[PBEsol] body-centered cubic Li, -3% isotropic strain within the (001) plane: density = 0.571 g cm⁻³, average nearest-neighbor distance ⟨dNN⟩ = 2.976 Å, smallest first-neighbour distance of lithium = 2.976 Å, longest center-to-vertex distance in the Li coordination polyhedron = 2.976 Å, relative change in the (001) interplanar spacing = 5.923 %; vs experiment: unstrained Li (bcc, Im-3m): density = 0.53 g/cm³ (293 K)
[PBEsol] half-Heusler LiInSi: density = 4.183 g cm⁻³, average nearest-neighbor distance ⟨dNN⟩ = 2.683 Å, unit cell dimension a = 6.197 Å, average distance from the Si site to its 8 nearest neighbors = 2.683 Å
[PBEsol] AuIn2 (Fm-3m), -2% uniaxial strain along [110]: density = 10.21 g cm⁻³, average nearest-neighbor distance ⟨dNN⟩ = 2.815 Å, smallest first-neighbour distance of indium = 2.815 Å, longest center-to-vertex distance in the In coordination polyhedron = 2.835 Å, average transverse strain = 0.748 %; vs experiment: unstrained AuIn2 (Fm-3m): density = 10.3 g/cm³
[PBEsol] CsCl-type YCu: density = 6.308 g cm⁻³, average nearest-neighbor distance ⟨dNN⟩ = 2.965 Å, unit cell dimension a = 3.424 Å, average distance from the Cu site to its 8 nearest neighbors = 2.965 Å; vs experiment: a = 3.476 Å (CsCl type, 298 K)